Compound  Symmetry  Case  Method  Remark  Result
4H-silicon carbide  -  Cu_Si, h configuration on the Si sublattice, M(q = +1) = 2 μ_B, M(q = 0) = 3 μ_B  r2SCAN + one-dimensional multiphonon theory with HSE06 coupling  the spin is unsure; one charge would lose its carrier to a band; such values missed their lab check badly, and real capture can be far faster  hole trapping cross-section at 300 K, direct multiphonon mechanism, trap charge 0 before capture 1.7e-15 cm²
diamond cubic Si  Fd-3m  Au on Si's site next to N on Si's site, net spin 1 μB at charge +1 and 2 μB at charge 0  DD-r2SCAN + one-dimensional multiphonon theory with HSE06 coupling  the spin is unsure; the carrier changes its orbital on the way; from an extrapolated curve; such values missed their lab check badly, and real capture can be far faster  hole trapping cross-section at 300 K, direct multiphonon mechanism, trap charge 0 before capture 1.3e-14 cm²
tetragonal strontium titanate  -  Co_Ti, total magnetic moment 1 μB for q = 0 and 2 μB for q = -1, metastable configuration at q = -1  HISS + one-dimensional multiphonon theory with HSE06 coupling  the spin is unsure; a lower electronic state was found; depends on the cell's size; may include a distortion of the host itself; other routes probably dominate; such values missed their lab check badly, and real capture can be far faster  hole trapping cross-section at 300 K, direct multiphonon mechanism, trap charge -1 before capture 3e-15 cm²
β-Ga2O3  C2/m  interstitial O, net spin 1 μB at charge +1 and 0 μB at charge 0  DD-r2SCAN + one-dimensional multiphonon theory with HSE06 coupling  other routes probably dominate; depends on where the coupling is taken; such values missed their lab check badly, and real capture can be far faster  electron capture cross-section σn at 300 K via direct multiphonon emission, defect charge q = +1 before capture 3.8e-18 cm²
wurtzite ZnO  P63mc  P on O's site, net spin 1 μB at charge 0 and 0 μB at charge -1  r2SCAN + one-dimensional multiphonon theory with HSE06 coupling  from an extrapolated curve; other routes probably dominate; such values missed their lab check badly, and real capture can be far faster  hole trapping cross-section at 300 K, direct multiphonon mechanism, trap charge -1 before capture 2.7e-15 cm²
monoclinic hafnium oxide  -  Hᵢ-Ta_Hf complex, total magnetic moment 1 μB for q = -1 and 2 μB for q = -2, metastable configuration at q = -1  HISS + one-dimensional multiphonon theory with HSE06 coupling  the pair isn't bound at some charges; such values missed their lab check badly, and real capture can be far faster  electron capture cross-section σn at 300 K via direct multiphonon emission, defect charge q = -1 before capture 1.3e-16 cm²
alpha-alumina  -  Hg_Al, spin state with total moment 1 μB for defect charge -2 and 0 μB for defect charge -3  HSE06 + one-dimensional multiphonon theory  such values missed their lab check badly, and real capture can be far faster  electron capture cross-section σn at 300 K via direct multiphonon emission, defect charge q = -2 before capture 3.2e-18 cm²; electron capture cross-section σn at 150 K via direct multiphonon emission, defect charge q = -2 before capture 1.8e-19 cm²; electron capture cross-section σn at 450 K via direct multiphonon emission, defect charge q = -2 before capture 1.4e-17 cm²; electron capture coefficient Cn at 300 K by direct multiphonon capture, initial charge state -2 6.1e-11 cm³/s; local Arrhenius activation energy of the electron-capture cross-section σn at about 300 K, trap charge -2 before capture 0.10 eV
zinc-blende GaAs  F-43m  As on Ga's site next to interstitial H, net spin 0 μB at charge +1 and 1 μB at charge 0, in a metastable form at charge +1  r2SCAN + one-dimensional multiphonon theory with HSE06 coupling  one charge is never the lowest (negative U); other routes probably dominate; such values missed their lab check badly, and real capture can be far faster  electron capture cross-section σn at 300 K via direct multiphonon emission, defect charge q = +1 before capture 1.4e-18 cm²; hole trapping cross-section at 300 K, direct multiphonon mechanism, trap charge 0 before capture 2.7e-20 cm²
zinc blende indium phosphide  -  Rh_In, spin state with total moment 2 μB for defect charge 0 and 3 μB for defect charge -1  HISS + one-dimensional multiphonon theory with HSE06 coupling  the spin is unsure; such values missed their lab check badly, and real capture can be far faster  electron capture cross-section σn at 300 K via direct multiphonon emission, defect charge q = 0 before capture 6.2e-24 cm²
monoclinic zirconia  P2₁/c, monoclinic  Oᵢ, spin state with total moment 1 μB for defect charge -1 and 0 μB for defect charge -2  HISS + one-dimensional multiphonon theory with HSE06 coupling  one charge is never the lowest (negative U); the host also self-traps holes; from an extrapolated curve; such values missed their lab check badly, and real capture can be far faster  hole trapping cross-section at 300 K, direct multiphonon mechanism, trap charge -2 before capture 1.4e-15 cm²
wurtzite gallium nitride  P6₃mc, hexagonal  V_Ga-Fe_Ga complex, total magnetic moment 6 μB for q = -2 and 5 μB for q = -3, metastable configuration at q = -3  HSE06 + one-dimensional multiphonon theory  the spin is unsure; the carrier changes its orbital on the way; such values missed their lab check badly, and real capture can be far faster  electron capture cross-section σn at 300 K via direct multiphonon emission, defect charge q = -2 before capture 2e-20 cm²; electron capture cross-section σn at 150 K via direct multiphonon emission, defect charge q = -2 before capture 1.9e-21 cm²; electron capture cross-section σn at 450 K via direct multiphonon emission, defect charge q = -2 before capture 6.4e-20 cm²; electron capture coefficient Cn at 300 K by direct multiphonon capture, initial charge state -2 5.3e-13 cm³/s; local Arrhenius activation energy of the electron-capture cross-section σn at about 300 K, trap charge -2 before capture 0.08 eV
c-boron nitride  -  substitutional vanadium impurity at the B site, spin state with total moment 2 μB for defect charge 0 and 3 μB for defect charge -1  r2SCAN + one-dimensional multiphonon theory with HSE06 coupling  such values missed their lab check badly, and real capture can be far faster  electron capture cross-section σn at 300 K via direct multiphonon emission, defect charge q = 0 before capture 8.6e-15 cm²
β-Si3N4  P63/m  P on Si's site next to interstitial O, net spin 1 μB at charge -2 and 0 μB at charge -3, in a metastable form at charge -2  DD-r2SCAN + one-dimensional multiphonon theory with HSE06 coupling  it has rearranged away from the named sites; one charge is never the lowest (negative U); the repulsion is overstated; such values missed their lab check badly, and real capture can be far faster  electron capture cross-section σn at 300 K via direct multiphonon emission, defect charge q = -2 before capture 1.1e-23 cm²
rutile (titanium dioxide)  -  Ni_Ti, spin state with total moment 2 μB for defect charge +2 and 1 μB for defect charge +1  DD-r2SCAN + one-dimensional multiphonon theory with HSE06 coupling  the same atoms are lower as another defect; the spin is unsure; one charge is never the lowest (negative U); depends on the cell's size; the host also self-traps holes; from an extrapolated curve; such values missed their lab check badly, and real capture can be far faster  hole trapping cross-section at 300 K, direct multiphonon mechanism, trap charge +1 before capture 1.1e-15 cm²
zinc blende ZnS  F-43m, cubic  substitutional vanadium impurity at the Zn site, spin state with total moment 2 μB for defect charge +1 and 3 μB for defect charge 0  HSE06 + one-dimensional multiphonon theory  from an extrapolated curve; other routes probably dominate; such values missed their lab check badly, and real capture can be far faster  electron capture cross-section σn at 300 K via direct multiphonon emission, defect charge q = +1 before capture 6e-22 cm²; electron capture cross-section σn at 150 K via direct multiphonon emission, defect charge q = +1 before capture 1.9e-24 cm²; electron capture cross-section σn at 450 K via direct multiphonon emission, defect charge q = +1 before capture 3.1e-20 cm²; electron capture coefficient Cn at 300 K by direct multiphonon capture, initial charge state +1 1.6e-14 cm³/s; local Arrhenius activation energy of the electron-capture cross-section σn at about 300 K, trap charge +1 before capture 0.25 eV
cubic yttrium oxide  -  N_O, spin state with total moment 1 μB for defect charge +2 and 0 μB for defect charge +1  HSE06 + one-dimensional multiphonon theory  one charge is never the lowest (negative U); the spin is unsure; the host also self-traps holes; such values missed their lab check badly, and real capture can be far faster  hole trapping cross-section at 300 K, direct multiphonon mechanism, trap charge +1 before capture 8e-21 cm²; hole trapping cross-section at 150 K, direct multiphonon mechanism, trap charge +1 before capture 3.3e-22 cm²; hole trapping cross-section at 450 K, direct multiphonon mechanism, trap charge +1 before capture 4.4e-20 cm²; direct multiphonon rate coefficient for hole capture at T = 300 K into the defect with initial charge q = +1 5.5e-14 cm³/s; thermal activation energy of σp near 300 K, hole capture by the defect in charge state +1 0.11 eV